First-principles data

[r2SCAN] zinc blende ZnSe, vacancy–indium defect pair (VZn–InZn), charge state -1: Bader charge of Se (one atom 1.4 Å from the defect's centre) = -0.69 e, Bader charge of Se (mean over 2 atoms 3.0 Å from the defect's centre) = -0.73 e, Bader charge of Se (mean over 2 atoms 3.3 Å from the defect's centre) = -0.80 e, Bader charge of Zn (mean over 2 atoms 3.4 Å from the defect's centre) = 0.79 e, Bader charge of Se (one atom 4.0 Å from the defect's centre) = -0.74 e, Bader charge of Zn (mean over 2 atoms 4.4 Å from the defect's centre) = 0.79 e